First-principles data

At the DFT (r2SCAN) level, Ca4GeP4 (P42/nmc, No. 137) shows an EFG Vzz (Ca) of 1.31 ×10²¹ V/m², a (Vxx − Vyy)/Vzz at the Ca site of 0.99, a magnitude of CQ(Ca) of 1.29 MHz, a highest nuclear quadrupole resonance frequency of calcium of 0.247 MHz, an EFG Vzz (Ge) of 0.097 ×10²¹ V/m² and a (Vxx − Vyy)/Vzz at the Ge site of 0.00.
According to DFT (r2SCAN), Cu2Ag3In4 (C2/m, No. 12) has an EFG Vzz (Cu) of -2.08 ×10²¹ V/m², a (Vxx − Vyy)/Vzz at the Cu site of 0.56, a magnitude of CQ(Cu) of 11.1 MHz and a highest nuclear quadrupole resonance frequency of copper of 5.82 MHz.
According to DFT (r2SCAN), V4InC3 (P63/mmc) has an EFG Vzz (In) of -18.3 ×10²¹ V/m², a (Vxx − Vyy)/Vzz at the In site of 0.00, a magnitude of CQ(In) of 342 MHz and a highest nuclear quadrupole resonance frequency of indium of 57.0 MHz.
At the r2SCAN+rVV10 level, Ba8Bi5Sb (I-4, No. 82) shows an EFG Vzz (Sb) of 3.32 ×10²¹ V/m², a (Vxx − Vyy)/Vzz at the Sb site of 0.00, a magnitude of CQ(Sb) of 43.5 MHz and a highest nuclear quadrupole resonance frequency of antimony of 13.1 MHz.
At the DFT (r2SCAN) level, CeMgNi4 (F-43m, No. 216) shows an EFG Vzz (Ce) of 0.00 ×10²¹ V/m², an EFG Vzz (Mg) of 0.00 ×10²¹ V/m², an EFG Vzz (Ni) of -3.82 ×10²¹ V/m², a (Vxx − Vyy)/Vzz at the Ni site of 0.00, a magnitude of CQ(Ni) of 15.0 MHz and a highest nuclear quadrupole resonance frequency of nickel of 7.48 MHz.
At the DFT (r2SCAN) level, Y2ScGe2 (Immm) shows an EFG Vzz (Ge) of 10.1 ×10²¹ V/m², a (Vxx − Vyy)/Vzz at the Ge site of 0.91, a magnitude of CQ(Ge) of 48.0 MHz and a highest nuclear quadrupole resonance frequency of germanium of 7.43 MHz.
According to DFT (r2SCAN), ZrMoN (P4/nmm, No. 129) has an EFG Vzz (Zr) of 0.57 ×10²¹ V/m², a (Vxx − Vyy)/Vzz at the Zr site of 0.00, a magnitude of CQ(Zr) of 2.40 MHz, a highest nuclear quadrupole resonance frequency of zirconium of 0.721 MHz, an EFG Vzz (Mo) of 1.11 ×10²¹ V/m² and a (Vxx − Vyy)/Vzz at the Mo site of 0.00.
At the DFT (r2SCAN) level, NiGe14Si17 (Pm, No. 6) shows an EFG Vzz (Ni) of 5.78 ×10²¹ V/m², a (Vxx − Vyy)/Vzz at the Ni site of 0.49, a magnitude of CQ(Ni) of 22.6 MHz and a highest nuclear quadrupole resonance frequency of nickel of 11.8 MHz.
According to DFT (r2SCAN), ScPd8Te2 (Immm, No. 71) has an EFG Vzz (Sc) of -0.71 ×10²¹ V/m², a (Vxx − Vyy)/Vzz at the Sc site of 0.73, a magnitude of CQ(Sc) of 3.79 MHz, a highest nuclear quadrupole resonance frequency of scandium of 0.766 MHz, an EFG Vzz (Te) of -1.95 ×10²¹ V/m² and a (Vxx − Vyy)/Vzz at the Te site of 0.64.
At the r2SCAN+rVV10 level, Li2Ca3Cl8 (Cmce, No. 64) shows an EFG Vzz (Li) of 0.058 ×10²¹ V/m², a (Vxx − Vyy)/Vzz at the Li site of 0.62, a magnitude of CQ(Li) of 0.056 MHz and a highest nuclear quadrupole resonance frequency of lithium of 0.030 MHz.
According to DFT (r2SCAN), Y4AuZn2Al (R-3m) has an EFG Vzz (Zn) of 0.21 ×10²¹ V/m², a (Vxx − Vyy)/Vzz at the Zn site of 0.00, a magnitude of CQ(Zn) of 0.605 MHz, a highest nuclear quadrupole resonance frequency of zinc of 0.182 MHz, an EFG Vzz (Al) of -0.37 ×10²¹ V/m² and a (Vxx − Vyy)/Vzz at the Al site of 0.00.
According to DFT (r2SCAN), BaCuZnF7 (P21/c, No. 14) has an EFG Vzz (Ba) of 5.34 ×10²¹ V/m², a (Vxx − Vyy)/Vzz at the Ba site of 0.82, a magnitude of CQ(Ba) of 30.5 MHz, a highest nuclear quadrupole resonance frequency of barium of 16.9 MHz, an EFG Vzz (Cu) of -1.64 ×10²¹ V/m² and a (Vxx − Vyy)/Vzz at the Cu site of 0.23.
At the DFT (r2SCAN) level, MgAu5Ge (P4/mmm, No. 123) shows an EFG Vzz (Mg) of -0.13 ×10²¹ V/m², a (Vxx − Vyy)/Vzz at the Mg site of 0.00, a magnitude of CQ(Mg) of 0.618 MHz, a highest nuclear quadrupole resonance frequency of magnesium of 0.185 MHz, an EFG Vzz (Ge) of 5.66 ×10²¹ V/m² and a (Vxx − Vyy)/Vzz at the Ge site of 0.00.
According to r2SCAN+U, CsTiF4 (P4/nmm) has an EFG Vzz (Ti) of 2.29 ×10²¹ V/m², a (Vxx − Vyy)/Vzz at the Ti site of 0.03, a magnitude of CQ(Ti) of 13.7 MHz and a highest nuclear quadrupole resonance frequency of titanium of 2.93 MHz.
According to r2SCAN+rVV10, SbAsTe3 (Pnma, No. 62) has an EFG Vzz (Sb) of -15.7 ×10²¹ V/m², a (Vxx − Vyy)/Vzz at the Sb site of 0.31, a magnitude of CQ(Sb) of 206 MHz, a highest nuclear quadrupole resonance frequency of antimony of 60.8 MHz, an EFG Vzz (As) of -2.56 ×10²¹ V/m² and a (Vxx − Vyy)/Vzz at the As site of 0.73.
According to r2SCAN+rVV10, C10H9BrCuNS (P-1, No. 2) has an EFG Vzz (Br) of -13.0 ×10²¹ V/m², a (Vxx − Vyy)/Vzz at the Br site of 0.73, a magnitude of CQ(Br) of 97.2 MHz and a highest nuclear quadrupole resonance frequency of bromine of 52.7 MHz.
At the r2SCAN+rVV10 level, pyrite-type MgTe2 shows an EFG Vzz (Mg) of 0.22 ×10²¹ V/m², a (Vxx − Vyy)/Vzz at the Mg site of 0.00, a magnitude of CQ(Mg) of 1.04 MHz, a highest nuclear quadrupole resonance frequency of magnesium of 0.311 MHz, an EFG Vzz (Te) of 72.5 ×10²¹ V/m² and a (Vxx − Vyy)/Vzz at the Te site of 0.00.
According to r2SCAN+rVV10, Cs2TlPCl6 (Fm-3m, No. 225) has an EFG Vzz (Cs) of 0.00 ×10²¹ V/m², an EFG Vzz (Tl) of 0.00 ×10²¹ V/m², an EFG Vzz (P) of 0.00 ×10²¹ V/m², an EFG Vzz (Cl) of 15.8 ×10²¹ V/m², a (Vxx − Vyy)/Vzz at the Cl site of 0.00 and a magnitude of CQ(Cl) of 31.2 MHz.
According to DFT (r2SCAN), Sr2MgRh4Sb3 (P-4m2, No. 115) has an EFG Vzz (Sr) of 1.91 ×10²¹ V/m², a (Vxx − Vyy)/Vzz at the Sr site of 0.33, a magnitude of CQ(Sr) of 14.1 MHz, a highest nuclear quadrupole resonance frequency of strontium of 2.32 MHz, an EFG Vzz (Mg) of 0.55 ×10²¹ V/m² and a (Vxx − Vyy)/Vzz at the Mg site of 0.00.
At the DFT (r2SCAN) level, HfTa2Ga (Cmcm, No. 63) shows an EFG Vzz (Hf) of 14.3 ×10²¹ V/m², a (Vxx − Vyy)/Vzz at the Hf site of 0.97, a magnitude of CQ(Hf) of 1163 MHz, a highest nuclear quadrupole resonance frequency of hafnium of 224 MHz, an EFG Vzz (Ga) of -3.50 ×10²¹ V/m² and a (Vxx − Vyy)/Vzz at the Ga site of 0.76.
At the DFT (r2SCAN) level, YCuGa (C2/m, No. 12) shows an EFG Vzz (Y) of 3.04 ×10²¹ V/m², a (Vxx − Vyy)/Vzz at the Y site of 0.27, an EFG Vzz (Cu) of 4.08 ×10²¹ V/m², a (Vxx − Vyy)/Vzz at the Cu site of 0.16, a magnitude of CQ(Cu) of 21.7 MHz and a highest nuclear quadrupole resonance frequency of copper of 10.9 MHz.
At the DFT (r2SCAN) level, Zr2Pt2GaSb (I-42d, No. 122) shows an EFG Vzz (Zr) of -2.83 ×10²¹ V/m², a (Vxx − Vyy)/Vzz at the Zr site of 0.94, a magnitude of CQ(Zr) of 12.0 MHz, a highest nuclear quadrupole resonance frequency of zirconium of 3.21 MHz, an EFG Vzz (Ga) of -0.63 ×10²¹ V/m² and a (Vxx − Vyy)/Vzz at the Ga site of 0.00.
According to r2SCAN+U, anapaite (Ca2Fe(PO4)2·4H2O) has an EFG Vzz (P) of 1.61 ×10²¹ V/m² and a (Vxx − Vyy)/Vzz at the P site of 0.75.
At the DFT (r2SCAN) level, Ba3PdIn (C2/m, No. 12) shows an EFG Vzz (Pd) of 8.03 ×10²¹ V/m², a (Vxx − Vyy)/Vzz at the Pd site of 0.06, a magnitude of CQ(Pd) of 128 MHz, a highest nuclear quadrupole resonance frequency of palladium of 38.4 MHz, an EFG Vzz (In) of -11.7 ×10²¹ V/m² and a (Vxx − Vyy)/Vzz at the In site of 0.58.